DFT results

Compound & Space group & Case & Method & Result \\
\hline
HfTaTi2Si4 & Pmmm & - & LAK & cell volume per atom 15.9 Å³/atom \\
RuCo3Si8 & R-3m & +2.4% biaxial strain in the (0001) plane, other dimensions held & DFT-r2SCAN & average distance from each atom to its closest neighbor 2.319 angstrom; minimum distance from Co to its nearest neighbors 2.258 angstrom; distance from Co to its farthest first-shell neighbor 2.360 angstrom \\
wurtzite aluminium antimonide & No. 186 & - & AM05 & C13 25.68 GPa; C33 108.1 GPa; C44 23.19 GPa \\
CuAlO2 & R3m & - & MACE-MPA-0 (machine-learned potential) & E_form -1.79 eV atom⁻¹ \\